Within an optimally tuned hybrid with spin-orbit coupling, magnesium dimolybdate (MgMo2O7) (P2_1/c) is found to have a calculated VBM–CBM gap of 6.52 eV.

Ag8Ta3Nb4SbO24 (I4/mmm) was studied in HSE, where its heat of formation equals -1.85 eV atom⁻¹.

Cu3InO6 (R-3m) was studied in r²SCAN, where its V/N equals 14.9 A^3/atom.

When In (tetragonal, In type, I4/mmm) is measured, the work function is 4.08 eV. Within r²SCAN, a (101)-oriented surface of body-centered tetragonal indium metal is found to have a WF of 3.91 eV.

A substitutional Mn impurity at the Al site (Mn_Al) in Al2SiTe (I-42d) was studied in the study of a defect (r2SCAN, against HSE06's band edges), where its defect formation energy at mid-gap under the most favorable growth conditions equals 1.75 eV.

A (101)-oriented surface of RhCu3 (I4/mmm) was studied in r²SCAN, where its γ_surf equals 1.99 J/m².

A (10-14)-oriented surface of geikielite (magnesium titanium trioxide) (R-3) was studied in r2SCAN+U, where its E_vac − E_VBM equals 7.16 eV.

Within r²SCAN, a (130)-oriented surface of CaFe3O5 (Cmcm) is found to have a γ_surf of 0.82 J/m².

Within r2SCAN+rVV10, a (001)-oriented surface of BaEr2Se4 (Pnma) is found to have a γ_surf of 0.77 J/m².

In15SnO24 (R-3) was studied in r²SCAN, where its V/N equals 13.2 A^3/atom.

A (10-13)-oriented surface of TiIrZn (P6_3/mmc) was studied in r²SCAN, where its γ_surf equals 1.72 J/m².

Li5Mn2Fe3O10 (C2/c) (face: (0 1 0)) was studied in r2SCAN+U, where its OER overpotential equals 0.80 V, its free energy change from *OH to *O equals 2.03 eV and its Gibbs free energy of OH adsorption equals 0.75 eV.

The (001) surface of K4ThO4 (C2/m) was studied in band alignment in G0W0 (on r2SCAN's bands), where its G0W0 ionization potential equals 2.98 eV and its depth of the G0W0 quasiparticle conduction band edge below the vacuum level equals -0.33 eV.

Within the study of doping limits (r2SCAN, against HSE06's band edges), rhombohedral PbNb2O6 (R3m) is found to have a p-type doping limit above the VBM of 1.81 eV.

yttrium oxyorthosilicate (Y2SiO5) (C2/c) was studied in HSE, where its V/N equals 14.2 A^3/atom.

Within GGA-PBEsol, CeCoGa (C2/m) is found to have a heat of formation of -0.57 eV atom⁻¹.

CaPt (Cmcm) was studied in r²SCAN, where its density ρ equals 8.56 g/cc, its cohesive energy (E_coh) equals 4.82 eV atom⁻¹ and its density of states at the Fermi energy equals 0.132 per eV per atom.

Within r²SCAN, a (11-22)-oriented surface of trigonal strontium digermanide is found to have a γ_surf of 0.62 J/m².

Within HSE06 (on a learned potential's structures, which DFT didn't relax again where its forces were small, with any size correction from that potential's own relaxations, and in HSE06's lattice), La3ScO6 (R-3) (remark: here with no correction for the supercell's size) is found to have an O vacancy migration barrier for 3D diffusion (HSE06) of 0.70 eV.

Within a fit to the RPA's screening (on r2SCAN's bands), Ga3AsTe2Se (Cm) is found to have a screening parameter μ of 1.18 Å⁻¹.

Within r2SCAN+rVV10, Zn2Sn2BiP3 (C2) is found to have a V/N of 24.8 A^3/atom.

A neutral Hg vacancy defect (Vac_Hg) in AgCuHgSiS4 (Pc) was studied in r²SCAN, where its ΔM_tot per vacancy equals 1.16 μ_B.

Within r²SCAN, Zr5Se8 (C2/m) is found to have a bulk modulus B0 of 60 GPa.

Ca7MgPt24O48 (Cmmm) was studied in r²SCAN, where its V/N equals 11.8 A^3/atom.